With r²SCAN+rVV10, we obtain for Cu2AuNbTe4 (space group P-42m) a formation energy of -0.31 eV/atom.

Calculations on the Ga2BP3N8(3-1-21) surface (space group R3) with r²SCAN (remark: may be polar) yield a surface energy of 1.95 J/m2.

With r²SCAN's bands fitted to HSE06's (with spin-orbit coupling), we obtain for copper(I) borate (space group R-3c) (temperature: 600, bands: hse06, carriers: holes, doping: 19) a band gap of the bands used, in HSE06 with spin-orbit coupling of 1.89 eV.

Calculations on In3Te4 (space group R-3m) with rev-vdW-DF2 yield a net magnetic moment of 0.00 μB/atom.

Calculations on Rb7NbBi2Sb2 (space group P21) with r²SCANh yield a formation energy of -0.49 eV/atom.

With GGA-PBEsol, we obtain for LiTi3N4 (space group Pm-3m) a phonon-limited resistivity at 300 K along the best direction of 19.99 μΩ cm, a ratio of the highest to the lowest resistivity by direction of 1.00, a phonon-limited resistivity at 77 K by Ziman's formula of 0.88 μΩ cm, a rise of the phonon-limited resistivity with temperature at 300 K of 0.509 % per K, a Drude lifetime of the electrons at 300 K of 10.7 fs and a plasma energy in PBEsol of 4.78 eV.

With r²SCAN, we obtain for FeCoNi2 (space group Pmmn) a shear modulus of 93 GPa and a Young's modulus of 244 GPa.

With r²SCAN, we obtain for MgZn3Se4 (space group P-43m) a volume of 23.6 Å³/atom.